With G₀W₀@r²SCAN, before the exciton, we obtain for trigonal Na6SeS5 (space group P31m) a computed G0W0 band gap without excitonic effects of 2.94 eV.
With G₀W₀@r²SCAN, before the exciton, we obtain for monoclinic ordered Mg0.8Cd0.2O (space group C2/m) a computed G0W0 band gap without excitonic effects of 5.45 eV.
With G₀W₀@r²SCAN, before the exciton, we obtain for GaP6N11 (space group Cm) a computed G0W0 band gap without excitonic effects of 3.71 eV.
With G₀W₀@r²SCAN, before the exciton, we obtain for LaInTi2Sb2O12 (space group P2/c) a computed G0W0 band gap without excitonic effects of 4.97 eV.